compound	symmetry	system	functional	remark	result
Ta2O3	C2/c	-	SCAN	doubtful: it includes the strain energy of another functional's geometry	E_f -2.46 eV/atom
Cs2CaMgBi2	P-4m2	-	GGA-PBEsol	doubtful	static relative permittivity 12.8
gamma-TiAl	P4/mmm	+1.2% [001]/[110] shear strain	r²SCAN	-	electronic DOS in a window of about ±0.2 eV centered on the Fermi energy 0.806 states/eV per atom; Fermi velocity averaged over the Fermi surface 4.043 10⁵ m/s; strain energy per atom 0.900 meV atom⁻¹; shearing stress 1.497 GPa
Ruddlesden-Popper Sr2TiO4	I4/mmm	+1.5% shear strain between [100] and [001]	PET-OMat-S (machine-learned potential)	-	strain energy per atom 0.707 meV atom⁻¹; shearing stress 1.076 GPa
Mn3Ga2Al	Cmmm	+4.5% [010]/[001] shear strain	HSE	-	calculated energy band gap 0.00 eV
Ca2TaNbO7	Cm	-	r²SCAN	-	one-third of the trace of the high-frequency dielectric tensor 3.285; static refractive index n(0) averaged over directions 1.813
Ba2SrCaSe4	Cmmm	-	GGA-PBEsol	-	static relative permittivity 16.6
CdPtSn2O6	Cmmm	ε = +1.5% along [001], all other strain components zero	r²SCAN	-	electronic DOS in a window of about ±0.2 eV centered on the Fermi energy 0.064 states/eV per atom; strain energy per atom 2.541 meV atom⁻¹; uniaxial tensile stress (negative in compression) 4.237 GPa
WTiSi4	P4/nmm	-	HSE03	-	electronic DOS in a window of about ±0.4 eV centered on the Fermi energy 0.295 states/eV per atom
Cd5SSe2Te2	R3m	-	Stillinger-Weber (force field)	-	mean atomic volume 29.5 Å³ per atom
Ti3Ni2In	P4/mmm	-	GGA-PBEsol	-	mean atomic volume 14.9 Å³ per atom
GeCu2O4	C2/c	+2.4% [100] uniaxial strain	HSE	-	mean atomic volume 10.9 Å³ per atom